Compound	Theory	Result
surface reaction CH2CHCHCH_ads → CH2CHCCH_ads + H_ads on single-crystal Ru(10-15)	rev-vdW-DF2	C-H bond length in the transition state (breaking bond) 1.56 Å; imaginary frequency of the transition state (magnitude, rigid slab) 836 cm-1; net atomic Bader charges summed over the adsorbate in the transition state -0.78 e; ZPE correction to the forward barrier -0.10 eV
surface reaction CH3CCHC(CH)O_ads → CH3CCHC(C)O_ads + H_ads on single-crystal Mo(321)	rev-vdW-DF2	C-H bond length in the transition state (breaking bond) 1.48 Å; imaginary frequency of the transition state (magnitude, rigid slab) 972 cm-1; net atomic Bader charges summed over the adsorbate in the transition state -2.31 e; ZPE correction to the forward barrier -0.12 eV
CH2CHCH2* + O* -> CH2CHCH* + OH* on Rh (111)	rev-vdW-DF2	C-H bond length in the transition state (breaking bond) 1.45 Å; H-O bond length in the transition state (forming bond) 1.30 Å; imaginary frequency of the transition state (magnitude, rigid slab) 1641 cm-1; net atomic Bader charges summed over the adsorbate in the transition state -0.84 e; ZPE correction to the forward barrier -0.20 eV
elementary step cyclo[C(CHCH3)CHCHCHCH]* → cyclo[C(CHCH2)CHCHCHCH]* + H* on the Ir(111) surface	rev-vdW-DF2	C-H bond length in the transition state (breaking bond) 1.48 Å; imaginary frequency of the transition state (magnitude, rigid slab) 751 cm-1; net atomic Bader charges summed over the adsorbate in the transition state -0.14 e; ZPE correction to the forward barrier -0.14 eV
surface reaction CH3C(CH)O_ads → CH3C(C)O_ads + H_ads on single-crystal Co(0001)	rev-vdW-DF2	C-H bond length in the transition state (breaking bond) 1.70 Å; imaginary frequency of the transition state (magnitude, rigid slab) 739 cm-1; net atomic Bader charges summed over the adsorbate in the transition state -0.82 e; ZPE correction to the forward barrier -0.14 eV